Computed values

B2Al3P5 in R3m
functional: mBJ
hole mass (harmonic mean over directions): 0.411 m_e

MgAg2MnO4 in P2/m, -2.25% biaxial strain in the (001) plane
functional: HSE12s
theoretical band gap: 1.56 eV

CsMnI3 in No. 221
functional: HSE06 hybrid DFT
largest spin moment on one atom: 4.527 μB
measured: CsMnI3 (phase not stated): ordered moment = 3.7 μB (for Mn, at 0 K, neutron diffraction)

VCrP8 in No. 5, in the TiCrP8 lattice
functional: r2SCAN meta-GGA
remark: doubtful
net moment: 0.05 μB/atom

Mo3Ni2AgAl15 in No. 8
functional: EAM (force field)
remark: doubtful: it relaxed to a cell whose proportions differ from the given one's by over 8%
bulk modulus: 81 GPa

BeCd5Te6 in No. 156
functional: DFT (PBEsol)
remark: without LO-TO splitting
top optical phonon: 453 cm-1

Mo3S2Se4 in No. 8, (001) plane strained biaxially by +2.25%, remaining dimensions unchanged
functional: HSE06+D3(BJ)
theoretical band gap: 1.32 eV

La3FeO6 in No. 36
functional: r2SCAN meta-GGA
theoretical band gap: 2.51 eV

Ti2WGe2 in P4/mbm
functional: optB88-vdW
volume: 15.8 Å³/atom

InGa3P2Sb2 in Cmm2
functional: MACE-MPA-0 (machine-learned potential)
elastic Debye temperature: 262.1 K

Fe2Rh5Pt in I4/mmm, -1.5% biaxial strain in the (001) plane
functional: OFR2
theoretical band gap: 0.00 eV

CdAs2 in No. 98, (100) plane strained biaxially by +1.6%, remaining dimensions unchanged
functional: r2SCAN meta-GGA
mean electron mass: 0.22 m_e
measured: unstrained CdAs2 (I4122): electron mass = 0.2 m_e